DFT results

Within r2SCAN meta-GGA, Ni<sub>2</sub>Zr<sub>6</sub>N in C2/m, #12 is found to have an unscreened Drude plasma energy of 2.85 eV, a lowest principal unscreened plasma frequency of 2.10 eV, a lowest-energy plasmon of 16.56 eV, a −ε<sub>1</sub>/ε<sub>2</sub> at 633 nm of 0.05, a solar absorptance α<sub>s</sub> (opaque) of 42 % and a daylight transmittance of a 10 nm film of 24 %.
Ba2RhZn3 in Fmmm was studied in r2SCAN meta-GGA, where its unscreened Drude plasma energy equals 3.60 eV, its lowest principal unscreened plasma frequency equals 2.72 eV, its lowest-energy plasmon equals 9.62 eV, its −ε<sub>1</sub>/ε<sub>2</sub> at 633 nm equals 0.37, its solar absorptance α<sub>s</sub> (opaque) equals 40 % and its daylight transmittance of a 10 nm film equals 33 %.
V<sub>2</sub>NbSi in Cmcm, #63 was studied in r2SCAN meta-GGA, where its unscreened Drude plasma energy equals 3.38 eV, its lowest principal unscreened plasma frequency equals 3.29 eV, its lowest-energy plasmon equals 20.36 eV, its solar absorptance α<sub>s</sub> (opaque) equals 43 %, its daylight transmittance of a 10 nm film equals 19 % and its width of the hyperbolic frequency range equals 0.00 eV.
Zn<sub>2</sub>YCa in P4/mmm, #123 was studied in r2SCAN meta-GGA, where its unscreened Drude plasma energy equals 4.17 eV, its lowest principal unscreened plasma frequency equals 3.57 eV, its lowest-energy plasmon equals 12.33 eV, its solar absorptance α<sub>s</sub> (opaque) equals 41 %, its daylight transmittance of a 10 nm film equals 33 % and its width of the hyperbolic frequency range equals 0.00 eV.